At the HSE06 level, Si_Hf-H complex near the a-HfO$_{2}$/a-InGaZnO$_{4}$ interface (depth in a-HfO$_{2}$ = 2.6 Å, relative to interface 1) (remark: one site in one model; includes a wider rearrangement of the stack; not checked against measurements) shows a passivation reaction energy referenced to H$_{2}$ molecules, with the Fermi level at mid-gap of amorphous InGaZnO$_{4}$ (negative = exothermic) of -1.90 eV.
At the HISS level, an O vacancy with added 2 H near the interface of SiO2 on relaxed Si0.5Ge0.5(001) (depth in a-SiO$_{2}$ = 0.0 Å, relative to interface 1) (remark: one site in one model; not checked against measurements) shows an E$_{pass}$ (vs. H$_{2}$ molecules, E$_{F}$ at Si$_{0.5}$Ge$_{0.5}$ midgap, exothermic if negative) of -0.07 eV.
At the r2SCAN level, H-containing B_C complex near the SiO$_{2}$/4H-SiC(11$\bar{2}$0) interface (d = 2.2 Å into 4H-SiC from interface 1) (remark: one site in one model; not checked against measurements) shows a reaction energy ΔE for passivation with H$_{2}$ molecules as the atom reservoir (ΔE < 0 if exothermic, E$_{F}$ at midgap in 4H-SiC) of -0.24 eV.
According to HISS, Zn on Ga's site with added H near the interface of Al2O3 on cation-terminated In0.5Ga0.5As(001) (3.4 Å beneath interface 1 in In$_{0.5}$Ga$_{0.5}$As, upper cation-terminated (001) In$_{0.5}$Ga$_{0.5}$As–Al$_{2}$O$_{3}$ interface) (remark: one site in one model; not checked against measurements) has an E$_{pass}$ (vs. H$_{2}$ molecules, E$_{F}$ at In$_{0.5}$Ga$_{0.5}$As midgap, exothermic if negative) of 0.12 eV.
According to HISS, a nitrogen dangling bond with three Ga neighbours plus an added H atom, near the interface of Si$_{3}$N$_{4}$ grown on the polar faces of GaN (d = 1.1 Å into GaN, interface 2: N-polar GaN(000$\bar{1}$)/Si$_{3}$N$_{4}$) (remark: one site in one model; a lower structure may be missing; not checked against measurements) has an E$_{pass}$ (vs. H$_{2}$ molecules, E$_{F}$ at GaN midgap, exothermic if negative) of -2.48 eV.
According to HSE06, a Si dangling bond (backed by two Si and one Ge, a model of the Pb1 centre) with added H near the interface of SiO$_{2}$ on strained Si$_{0.75}$Ge$_{0.25}$(001), lattice-matched in-plane to Si (depth in Si$_{0.75}$Ge$_{0.25}$ = 1.0 Å, relative to interface 1) (remark: one site in one model; a lower structure may be missing; this method missed its lab check) has an E$_{pass}$ (vs. H$_{2}$ molecules, E$_{F}$ at Si$_{0.75}$Ge$_{0.25}$ midgap, exothermic if negative) of -1.06 eV.
According to HISS, substitutional N on the Si site with added H near the Si$_{3}$N$_{4}$/Si(001) interface (in the silicon, 9.0 Å away from interface 2) (remark: one site in one model; the passivant doesn't stay bonded at the defect; not checked against measurements) has a ΔE$_{pass}$ (molecular H$_{2}$ reference, E$_{F}$ at Si midgap, negative if exothermic) of -0.81 eV.
According to HISS, an In vacancy with added 3 H near the interface of amorphous HfO2 on amorphous In2O3 (3.0 Å into the amorphous In2O3 from interface 1) (remark: one site in one model; includes a wider rearrangement of the stack; an unsure charge correction; not checked against measurements) has a passivation reaction energy referenced to H$_{2}$ molecules, with the Fermi level at mid-gap of amorphous In$_{2}$O$_{3}$ (negative = exothermic) of -7.98 eV.
At the HISS level, missing O atom with H added, near the boundary of amorphous HfO$_{2}$ on amorphous SiO$_{2}$ (model 2) (depth in a-HfO$_{2}$ = 0.3 Å, relative to interface 1) (remark: one site in one model; a lower structure may be missing; the passivant doesn't stay bonded at the defect; an unsure charge correction; not checked against measurements) shows a passivation reaction energy referenced to H$_{2}$ molecules, with the Fermi level at mid-gap of amorphous HfO$_{2}$ (negative = exothermic) of -0.22 eV.
At the HSE06 level, N on Si's site with added H near the interface of pseudomorphic Si0.75Ge0.25 on Si(001) (in the silicon, 7.2 Å away from interface 1) (remark: one site in one model; not checked against measurements) shows an E$_{pass}$ (vs. H$_{2}$ molecules, E$_{F}$ at Si$_{0.75}$Ge$_{0.25}$ midgap, exothermic if negative) of -0.65 eV.
At the HISS level, a near-interfacial O-DB (backed by 2 Al, H added) in the amorphous Al$_{2}$O$_{3}$/1L-WSe$_{2}$ stack (depth in a-Al$_{2}$O$_{3}$ = 1.3 Å, relative to interface 1) (remark: one site in one model; a lower structure may be missing; not checked against measurements) shows a passivation energy with atoms taken from or released to H$_{2}$ molecules, E$_{F}$ at mid-gap of 1L WSe$_{2}$ (negative exothermic) of -1.04 eV.
According to HISS, C_O-H complex near the a-HfO$_{2}$/a-InGa$_{3}$Zn$_{2}$O$_{8}$ interface (depth in a-HfO$_{2}$ = 0.1 Å, relative to interface 1) (remark: one site in one model; includes a wider rearrangement of the stack; the passivant doesn't stay bonded at the defect; not checked against measurements) has a passivation reaction energy referenced to H$_{2}$ molecules, with the Fermi level at mid-gap of amorphous InGa$_{3}$Zn$_{2}$O$_{8}$ (negative = exothermic) of -1.36 eV.